Calculated properties

Task: estimate the DFT-r2SCAN result for a H$_{i}$ center in cubic yttrium(III) oxide (total spin moment of 1 μB in the 0 charge state and 0 μB in the -1 charge state, with a metastable structure in the 0 charge state) (remark: one charge is never the lowest (negative U); such values missed their lab check).
Answer: effective harmonic phonon energy of the q = 0 potential energy curve in the 0/-1 configuration coordinate diagram 30 meV, reorganisation energy λ for q = -1, starting at the q = 0 equilibrium geometry 1.34 eV, mean number of phonons emitted (Huang–Rhys factor) on relaxing in charge state -1 from the charge 0 geometry 35, effective harmonic phonon energy of the q = -1 potential energy curve in the 0/-1 configuration coordinate diagram 34 meV and emission FWHM at 0 K for electron capture in charge state 0 0.57 eV

Q: What does DFT-PBEsol give for the band of the rock of CH3 bonded to In (the higher in wavenumber of 2 such; 2 modes per cell) at the reacting site after the step Hf-O-H* + InMe3 → Hf-O-InMe2* + CH4 (earlier: HfCl4 binds at O-H and loses Cl as HCl, then H2O replaces the grafted group's Cl with OH, releasing HCl (three times)) on hydroxylated α-cristobalite SiO$_2$(101) (single silanols, 4.9 OH/nm²) (cell area 1.6 nm²) (remark: not checked against measurements; noisy force constants; the product may have lower forms; rough, from few k-points)?
A: The absolute IR intensity A per cell (E ∥ surface, both directions summed) is 77 km/mol.

Q: What does DFT-HSE06 give for the (Ca$_{Ga}$–Li$_{Ga}$) defect complex in beta-gallia (#12) (charge -2, spin 1/2, on the Ga site with 4 O at a mean 1.84 Å and the Ga site with 6 O at a mean 2.00 Å, about C1 symmetry, nucleus: O with 2 Ga at 1.78 to 1.84 Å and 1 Li at 1.84 Å, 2.66 Å from the atom with the most spin)?
A: The a$_{iso}$(¹⁷O) is -11.5 MHz, the anisotropic ¹⁷O hyperfine coupling constant b (A∥ = a + 2b) is -8.93 MHz, the ¹⁷O quadrupole coupling constant is -5.64 MHz, the EFG asymmetry parameter η is 0.63, the Voronoi atomic spin population ρ is 0.050 electrons and the site-projected net spin of s character (PAW sphere) is 0.002 electrons.

Task: estimate the DFT-r2SCAN result for F_i in a-In-Ga-Zn-O (In:Ga:Zn = 1:4:1) (site where it relaxes to a fluoride ion in the -1 charge state, F coordinated to Ga (1.83 Å) and Zn (2.46 Å), Fermi level at the CBM, relative to ½F$_2$) (remark: a learned potential made the glass; not checked against measurements; one site in one model).
Answer: defect formation energy E^f[X^q] for q = -1 -3.91 eV

Task: estimate the r2SCAN+rVV10 result for wurtzite GaN alloyed with Ca and Ge at 4.17% and 4.17% of the cation sites, respectively (fully relaxed, single Ga$_{44}$Ca$_2$Ge$_2$N$_{48}$ SQS, single domain) (remark: not checked against measurements).
Answer: piezoelectric coefficient e$_{33}$ 0.82 C/m², piezoelectric coefficient e$_{31}$ -0.43 C/m², piezoelectric coefficient e$_{15}$ -0.33 C/m² and effective piezoelectric stress coefficient e$_{31}$,f of a clamped film -0.66 C/m²

Q: What does transition-state theory on HSE06-D3(BJ) on r2SCAN+rVV10 geometries give for one sulfur atom on free-standing monolayer hexagonal BN with a 21.8° tilt boundary made of pentagons and heptagons, with B–B bonds (two-sided asymmetry of the relaxed defect, with one side defined as upper) (remark: not checked against measurements; bonds of the sheet break open; a lower site may be missing; the atom probably desorbs more easily than it passes; rough, by a factor of ten or more; no tunnelling)?
A: The log₁₀ of the TST rate in s⁻¹ for crossing the sheet, starting where a guest arriving from above lands, 25 °C is -69.9 and the log₁₀ of the TST rate in s⁻¹ for crossing the sheet, starting where a guest arriving from above lands, 400 °C is -23.9.

Task: estimate the ωB97M-V//ωB97X-D3(BJ) result for the reactant-side complex in the gas-phase protolytic ligand exchange Al(CH$_3$)$_2$Cl + HN(CH$_3$)$_2$ → Al(N(CH$_3$)$_2$)(CH$_3$)Cl + CH$_4$ (multiplicity: singlet) (remark: not checked against measurements).
Answer: 298 K enthalpy referenced to the isolated reactants -134.7 kJ/mol

Task: estimate the r2SCAN ΔSCF on r2SCAN+rVV10 geometries result for an F atom (bonded to C; one of 4 alike) of intact adsorbed hexafluoroacetylacetone (enol) on AlN(10$\bar{1}$0) (clean surface) (areal coverage of 1.08 per square nanometer) (remark: not checked against measurements; at best metastable, as a reacted form is lower).
Answer: core-level F 1s binding-energy shift (relative to F bonded to C in gaseous Hhfac, a weighted mean over 5 such atoms) -0.44 eV, initial-state part of the F 1s shift (relative to F bonded to C in gaseous Hhfac, a weighted mean over 5 such atoms) 0.55 eV and final-state (screening) part of the F 1s shift (relative to F bonded to C in gaseous Hhfac, a weighted mean over 5 such atoms) -0.99 eV

Task: estimate the DFT-r2SCAN result for Cl diffusion along the Σ9 (114)[1$\bar{1}$0] STGB in fcc Rh (remark: this method missed its lab check).
Answer: substitutional Cl energy relative to the most stable Cl site there 0.00 eV, relative energy of the substitutional Cl–vacancy pair on Rh sites, referenced to the most stable Cl state there 0.40 eV and Cl interstitial(cy) energy relative to the Cl ground-state configuration there 0.84 eV

Task: estimate the r2SCAN ΔSCF on r2SCAN+rVV10 geometries result for a C atom (bonded to 3 H and C; one of 4 alike) of intact adsorbed Zr(NEtMe)4 on bare (0001)-oriented β-Si$_3$N$_4$ surface (areal coverage of 0.67 per square nanometer) (remark: not checked against measurements; the surface is metastable, as it has a lower form; partly dissociated, with a bond stretched by over 18%).
Answer: C 1s CLS referenced to C bonded to 3 H and C in the free Zr(NEtMe)4 molecule 0.37 eV, initial-state part of the C 1s shift (relative to C bonded to 3 H and C in gaseous Zr(NEtMe)4) 1.34 eV and final-state (screening) part of the C 1s shift (relative to C bonded to 3 H and C in gaseous Zr(NEtMe)4) -0.97 eV

Task: estimate the r2SCAN-D4/SMD//B3LYP-D4 result for low-k OSG Si-C hydrolysis (aqueous, ethylenediamine-assisted, cluster model Si(OSiH$_3$)$_2$(OH)-CH$_3$) (with 3 extra explicit water molecules and 1 M etchant, via an associative route) (remark: this method missed its lab check).
Answer: ΔG‡ at 25 °C (maximum rise in G from the reactants or any prior minimum) 143.4 kJ/mol and log10 of the Eyring rate constant per bond (s⁻¹) at 25 °C and 1 M etchant -12.3

Q: What does r2SCAN+rVV10 give for a loss peak (mostly the O-H stretch of OH bonded to Hf) in the infrared difference spectrum (after less before, reacting groups only, field normal to the surface, 20 cm-1 line width) of the step O-H* + O-Hf(OH)3* → (O)2Hf(OH)2* + H2O (earlier: HfCl4 binds at O-H and loses Cl as HCl, then H2O replaces the grafted group's Cl with OH, releasing HCl (three times)) on hydroxylated monoclinic HfO2(-111), with 2.3 terminal OH and 2.3 bridging OH per nm² (1.3 nm² cell) (remark: such values missed their lab check in r2SCAN+rVV10; the product may have lower forms)?
A: The harmonic frequency is 3948 cm-1.

Task: estimate the HSE06 on r2SCAN geometries result for a Ga atom (bonded to 5 O; 2.11 Å from the defect) at an O vacancy holding one H (charge +1; as H on metal; the missing O was bonded to 3 Ga and 1 Zn; nearest metals Ga at 1.7 Å, Ga at 2.1 Å, Ga at 2.3 Å, Zn at 2.8 Å and Ga at 3.5 Å) in gallium zinc oxide (amorphous, 5 Ga per 1 Zn) (remark: such values missed their lab check; a learned potential made the glass).
Answer: ⁷¹Ga C_Q 21.8 MHz

Q: What does DFT-r2SCAN give for a single O vacancy near where HfO$_2$ meets the Ga-terminated (001) face of GaAs (0.1 Å into the GaAs from interface 1, the upper cation-terminated (001) face of GaAs against HfO2, total charge +1, reaction: H in the O vacancy → the vacancy + H on a nearby anion) (remark: one path at one site in one model; not checked against measurements)?
A: The forward reaction barrier is 1.47 eV, the activation energy of the reverse reaction is 1.08 eV and the E$_{FS}$ − E$_{IS}$ is 0.39 eV.

Task: estimate the DFT-r2SCAN result for orthorhombic antipolar Hf$_{0.5}$Zr$_{0.5}$O$_2$ (space group No. 61, Pbca) containing cerium on 12.5% of its cation sites (polar-phase (001) in-plane lattice, ε$_∥$ = +2%, this phase in its lowest-energy epitaxial orientation, single quasirandom Hf$_{14}$Zr$_{14}$Ce$_4$O$_{64}$ supercell) (remark: not checked against measurements).
Answer: total energy relative to the ferroelectric orthorhombic (Pca2_1) film -5.4 meV per formula unit

Task: estimate the ωB97M-V//ωB97X-D3(BJ) result for the product complex of the gas-phase abstraction Pt(MeCp)(CH3)3 + O → Pt(MeCp)(CH2)(CH3)2 + OH (in the S = 1 spin state) (remark: not checked against measurements).
Answer: 298 K enthalpy referenced to the isolated reactants -39.1 kJ/mol

Q: What does LAK on r2SCAN geometries give for an In atom (bonded to 5 O; 2.97 Å from the defect) at an O vacancy with one H 2.5 Å away (charge -1; as H on metal; the missing O was bonded to 4 In; the metals nearest to the vacant site are In at 1.9 Å, In at 2.0 Å, In at 2.5 Å, In at 2.7 Å and Ga at 3.6 Å) in InGaZnO$_4$ (amorphous, low density, 5.53 g/cm³) (remark: such values missed their lab check, which had only other elements; a learned potential made the glass; metals trap two of the electrons, and in HSE06 such forms are almost never as stable as charge +1; includes a lasting rearrangement of the glass; the sign means little, as η is near 1)?
A: The ¹¹⁵In quadrupolar coupling constant C_Q is -287 MHz.

Task: estimate the r2SCAN ΔSCF on r2SCAN+rVV10 geometries result for a surface O atom (bonded to Ru, and to Si of the adsorbate; 0.9 Å above the adsorbate-free surface's top heavy atom) beside the adsorbed product of the step Si2Cl6 → SiCl3* + SiCl3* (SiCl3 = trichlorosilyl) on (2×2)-O/Ru(0001) (0.25 ML, hcp hollow) (areal coverage of 0.99 per square nanometer) (remark: its lab check passed, but had no case like this; the product may have lower forms).
Answer: O 1s BE (vs. E$_F$, one-point calibration to experiment) 530.20 eV

Q: What does HSE06 on r2SCAN geometries give for an In atom (bonded to 6 O; 3.34 Å from the defect) at an O vacancy holding one H (charge -1; as H on metal; the missing O was bonded to 2 In and 1 Ga; nearest metals In at 1.9 Å, In at 2.1 Å, Ga at 2.4 Å, Ga at 3.3 Å and Ga at 3.4 Å) in In-Ga-Zn oxide (amorphous, 3:2:1 metal atomic ratio) (remark: such values missed their lab check, which had only other elements; a learned potential made the glass; it may ionize in a larger cell; metals trap two of the electrons, and in HSE06 such forms are almost never as stable as charge +1)?
A: The ¹¹⁵In quadrupolar coupling constant C_Q is -210 MHz.

Task: estimate the r2SCAN+rVV10 result for O$_2$ adsorbed on clean tetragonal W$_2$N(001) (β-Mo$_2$N type) (coverage 0.68 per nm², reacted: split into 2 × O (on W), 1 O-O bond opened) (remark: this method missed its lab check; the program warned about an electronic state; the surface is metastable, as it has a lower form; other products may be lower).
Answer: reactive adsorption energy E$_{ads}$ vs. gas-phase adsorbate (more negative = stronger binding) -7.75 eV

Task: estimate the HSE06-D3(BJ)//r2SCAN+rVV10 result for the reaction Zr* + 4 F* + 2 H2O(g) → Zr vacancy + ZrF2(OH)2(g) + 2 HF(g) at a top Zr atom (originally bonded to 6 F; already out on the surface, 6.4 Å from its lattice site) on fluorinated monoclinic ZrO2(-111), with 18.0 F per nm² (in a rebuilt form of the surface, 1.33 nm² cell) (remark: r2SCAN+rVV10 missed its lab check on which materials etch; the surface has many rebuilt forms, and lower ones may exist; the surface is metastable, as it has a lower form).
Answer: overall energy of reaction per atom etched 3.47 eV

Task: estimate the DFT-PBEsol result for (011) twin-boundary diffusion of interstitial N in MnP-type NiSi (remark: not checked against measurements; some host atoms leave their sites in the lowest form).
Answer: defect segregation energy, E$_{seg}$, from the NiSi bulk to the boundary (negative for attraction) -0.41 eV

Task: estimate the DFT-r2SCAN result for O at the Σ3(112)[1$\bar{1}$0] symmetric tilt GB in fcc Ir (solute coverage of 1.38 nm⁻²) (remark: this method missed its lab check).
Answer: min. E$_{seg}$, E(most stable segregation site) − E(most stable site in bulk Ir) -0.66 eV

Task: estimate the HSE06 on r2SCAN geometries result for Si_Al at the As core of the 30° Shockley partial dislocation in AlAs (aluminium arsenide) (#216) (Burgers vector 1/6⟨112⟩, line along ⟨110⟩, glide plane (111), core structure: glide set, with its core atoms paired along the line, one defect per 16.1 Å of line) (remark: not checked against measurements).
Answer: equilibrium charge state q at the dislocation core for E$_F$ = E$_{VBM}$ + E$_g$/2 1 e and lowest-formation-energy charge state in the bulk crystal, E$_F$ at midgap 1 e

Task: estimate the DFT-HSE06 result for the (Sc$_{Zr}$–H$_{i}$) defect complex in monoclinic zirconium oxide (#14) (charge -1, spin 1/2, about C1 symmetry, nucleus: H with 1 O at 0.98 Å and 1 Sc at 2.27 Å, part of the defect, 2.6 Å from the atom with the most spin) (remark: this charge is never the stable one).
Answer: smallest-magnitude principal value of the ¹H hyperfine tensor -0.55 MHz, middle principal ¹H HFC value by magnitude 3.03 MHz and ¹H HFC A$_{zz}$ (principal value of largest magnitude) -9.42 MHz

Q: What does RPBE//rev-vdW-DF2 give for the reaction Al(CH3)ClF* → Al(CH3)Cl* + F* on Al/Ru-terminated RuAl(110) (remark: no saddle was found on the path; the top lies below the separated reactants or products)?
A: The E$_a$ along the proposed path (from the adsorbed reactant) is 0.58 eV and the highest energy on the proposed pathway, relative to the vapor-phase reactant is -0.43 eV.

Q: What does r2SCAN+rVV10 give for single Nb atom on unsupported 1H-phase MoSe$_2$ monolayer with a Mo vacancy and three of the Se atoms bonded to it also missing, cut from the upper face (initial adsorption site, atom arriving from below) (remark: this method missed its lab check)?
A: The height relative to the layer mid-plane (negative below) is -0.15 Å.

Q: What does PBEsol on HSE06 geometries give for the (F$_{N}$–Mn$_{Ga}$) defect complex in wurtzite gallium(III) nitride (charge +2, spin 2, about Cs symmetry, nucleus: Ga with 4 N at 1.93 to 1.97 Å, 3.02 Å from the atom with the most spin, mean of 2 alike)?
A: The ⁶⁹Ga nuclear quadrupole coupling eQV_zz/h is 9.90 MHz and the Voronoi atomic spin population ρ is 0.015 electrons.

Q: What does DFT-PBEsol give for a single Co adatom on Cu(100) with Ta in a quarter of its top layer (remark: the same calculation in r2SCAN+rVV10 missed its lab check on metal adatoms; the adatom is metastable, as it's lower once it enters or rearranges the surface; the adatom is partly embedded, or the surface buckles under it; the added element's arrangement is assumed)?
A: The E$_b$ of the adatom relative to the free atom (negative = bound) is -5.660 eV.

Task: estimate the DFT-HSE06 result for an O$_{C}$ center in 3C-carborundum (N↑ − N↓ equivalent to 0 μB at q = +2 and 1 μB at q = +1) (remark: such values missed their lab check).
Answer: reorganisation energy λ for q = +2, starting at the q = +1 equilibrium geometry 0.12 eV, mean number of phonons emitted (Huang–Rhys factor) on relaxing in charge state +2 from the charge +1 geometry 1.1, effective harmonic phonon energy of the q = +2 potential energy curve in the +2/+1 configuration coordinate diagram 81 meV, reorganisation energy λ for q = +1, starting at the q = +2 equilibrium geometry 0.11 eV, mean number of phonons emitted (Huang–Rhys factor) on relaxing in charge state +1 from the charge +2 geometry 1.1 and effective harmonic phonon energy of the q = +1 potential energy curve in the +2/+1 configuration coordinate diagram 79 meV

Q: What does optB88-vdW//rev-vdW-DF2 give for the formation of W* and Cl* from WCl* on Si-terminated tetragonal WSi$_2$(112) precovered with 4.8 × 10¹⁴ I atoms/cm² (surface cell area 1.24 nm²) (remark: this method puts whole depositions too far uphill; the surface itself rearranges; the layer rearranges into a higher form than its reference, and a lower one may exist)?
A: The ΔE$_{rxn}$ (species adsorbed separately) is 0.14 eV.

Task: estimate the HISS result for a Cu$_{Al}$ center in alpha-aluminium oxide (#167) (N↑ − N↓ equivalent to 1 μB at q = -1 and 0 μB at q = -2) (remark: such values missed their lab check).
Answer: reorganisation energy λ for q = -1, starting at the q = -2 equilibrium geometry 1.66 eV, mean number of phonons emitted (Huang–Rhys factor) on relaxing in charge state -1 from the charge -2 geometry 42, effective harmonic phonon energy of the q = -1 potential energy curve in the -1/-2 configuration coordinate diagram 33 meV, reorganisation energy λ for q = -2, starting at the q = -1 equilibrium geometry 1.62 eV, mean number of phonons emitted (Huang–Rhys factor) on relaxing in charge state -2 from the charge -1 geometry 51 and effective harmonic phonon energy of the q = -2 potential energy curve in the -1/-2 configuration coordinate diagram 26 meV